Q: What does RPBE give for chlorine grain-boundary diffusion along the CSL Σ5 (310)[001] symmetric tilt boundary in face-centred cubic silver (remark: the same calculation in r2SCAN missed its lab check)?
A: The energy of the segregated solute minus that at its most stable site in bulk Ag is -0.63 eV.